Calculated properties

Task: estimate the r²SCAN result for a Ga atom (bonded to 4 O; 3.78 Å from the defect) at an O vacancy (charge +2; the missing O was bonded to 1 In, 1 Ga and 1 Zn; nearest metals Zn at 2.0 Å, In at 2.3 Å, Ga at 2.5 Å, Zn at 3.1 Å and In at 3.3 Å) in a-InGaZnO₄ (cooling rate 270 K/ps) (remark: not checked against measurements; a learned potential made the glass; without the cell's charged background, about 0.2 eV higher per unit of positive charge; with the core hole its sign may differ).
Answer: initial-state ΔBE(Ga 1s) vs. the Ga mean in the defect-free film 0.03 eV and initial-state ΔBE(Ga 1s) vs. the same atom without the defect 0.16 eV

Task: estimate the optB88-vdW//rev-vdW-DF2 result for Al₃Ti(100) surface (space group I4/mmm, No. 139) (axes: 3.8 × 3.8 × 8.6 Å) (remark: not checked against measurements).
Answer: workfunction 4.5 eV

Task: estimate the LAK on r2SCAN geometries result for the 12 Ga atoms in amorphous indium gallium zinc oxide with an atomic ratio of In:Ga:Zn = 3:1:2 (defect-free, melt-quenched sample 4) (remark: such values missed their lab check; a learned potential made the glass).
Answer: site-averaged absolute value of C_Q for ⁷¹Ga (all Ga sites) 16.4 MHz, mean absolute ⁷¹Ga C_Q of the 9 GaO4 sites 15.5 MHz and mean absolute ⁷¹Ga C_Q of the 3 GaO5 sites 19.4 MHz

Q: What does r2SCAN+rVV10 give for a VN(001)/P4mm-BaTiO₃(001)/VN(001) capacitor under short-circuit boundary conditions (17 cation planes thick, ending in TiO2, rock-salt VN strained to fit the film, abrupt single-domain model) (remark: not checked against measurements; carriers spilled into the film in r2SCAN+rVV10, so barriers and fields reflect a pinned band edge, not the interface)?
A: The out-of-plane polarization at the film center normalized to the bulk value is 93 %.

Task: estimate the HISS + transition-state theory with a kT/h prefactor result for a dangling bond on a Ga atom back-bonded to two As and one O, near the interface between Al₂O₃ and GaAs(001) terminated by Ga (0.5 Å into the GaAs from interface 2, the lower cation-terminated (001) face of GaAs against Al2O3, total charge 0, reaction: Ga-H → bare Ga + H in a nearby bond) (remark: one path at one site in one model; not checked against measurements).
Answer: log10 of the forward rate constant (s⁻¹) from the ZPE-corrected barrier at 125 °C -22.2, log10 of the forward rate constant (s⁻¹) from the ZPE-corrected barrier at 400 °C -7.6, zero-point-corrected log10 of the reverse reaction rate in s⁻¹ at 125 °C 10.0 and zero-point-corrected log10 of the reverse reaction rate in s⁻¹ at 400 °C 11.4

Task: estimate the CCSD(T)//PBE0-D3(BJ) result for the gas-phase reaction SiF(CH3)3 → SiF(CH2)(CH3)2 + H (remark: not checked against measurements).
Answer: 298 K enthalpy of reaction 424.4 kJ/mol

Q: What does LAK ΔSCF on r2SCAN geometries give for an In atom (with a share of the trapped electrons; neighbours O at 2.10, 2.15, 2.19 and 2.30 Å; nearest metal In at 2.91 Å; 2.0 Å from the defect) at an O vacancy holding one H (charge -1; as H on metal; the missing O was bonded to 3 In and 1 Ga; nearest metals In at 2.0 Å, Ga at 2.1 Å, In at 2.2 Å, In at 2.4 Å and Ga at 3.2 Å) in amorphous indium-gallium oxide (1:1 In:Ga) (remark: not checked against measurements; a learned potential made the glass; it may ionize in a larger cell; metals trap two of the electrons, and in HSE06 such forms are almost never as stable as charge +1; without the cell's charged background, about 0.2 eV higher per unit of positive charge)?
A: The ΔBE(In 3d) relative to the In mean in the defect-free film is -1.06 eV.

Task: estimate the r2SCAN+rVV10 result for BuSH adsorbed on α-quartz SiO2(0001) with 9.7 geminal silanols per nm² (molecular adsorption, coverage 0.70 nm⁻²).
Answer: substrate deformation energy E_def,sub 0.24 eV, adsorbate contribution to the deformation energy 0.01 eV, interaction energy of the deformed adsorbate and surface -0.76 eV and adsorption energy contribution from nonlocal vdW correlation -0.27 eV

Task: estimate the r2SCAN + Landauer transport result for Cl on the Al site at the Σ5 (210)[001] symmetric tilt grain boundary of L1_2 Al₃Sc (2.68 solutes per nm² of boundary) (remark: this method missed its lab check on pure metals' clean boundaries; the solute changed the boundary's structure).
Answer: solute-induced increase in specific grain boundary resistance 0.57 fΩ m², resistance-area product 2.11 fΩ m², average electron reflection coefficient 54.8 % and areal Landauer conductance 0.2599 ×10¹⁵ S/m²

Task: estimate the r²SCAN result for an In atom (bonded to 5 O; 3.85 Å from the defect) at interstitial H (charge +1; as a hydroxyl; nearest metals In at 2.4 Å, In at 2.6 Å, In at 2.7 Å, In at 2.7 Å and Ga at 2.9 Å) in amorphous indium-gallium oxide (2:1 In:Ga) (remark: such values missed their lab check, which had only other elements; a learned potential made the glass).
Answer: ¹¹⁵In NMR quadrupolar coupling parameter C_Q -274 MHz and electric-field-gradient (EFG) asymmetry η 0.75

Q: What does r2SCAN+rVV10 give for the reaction SiH2Cl2(g) → SiHCl2* + H* (dissociative adsorption) at two neighbouring atoms of a step's edge (bare Si and bare Si) on otherwise H-passivated 4H-SiC(0001̄) surface with bilayer-high steps (slab model with a 2.62 nm² lateral cell) (remark: not checked against measurements; a structure isn't fully relaxed; its electronic state is in doubt)?
A: The E(product) − E(separated reactants) is -3.08 eV.

Q: What does transition-state theory on CCSD(T)//PBE0-D3(BJ) give for the gas-phase reaction Pt(MeCp)HMe2 → Pt(MeCp)Me + CH4 (remark: not checked against measurements; the saddle lies below the separated products; a ground state's spin is unsure)?
A: The log10 of the high-pressure-limit unimolecular rate constant k∞ in s⁻¹ at 200 °C is 5.1, the log10 of the high-pressure-limit unimolecular rate constant k∞ in s⁻¹ at 300 °C is 6.6 and the log10 of the high-pressure-limit unimolecular rate constant k∞ in s⁻¹ at 400 °C is 7.6.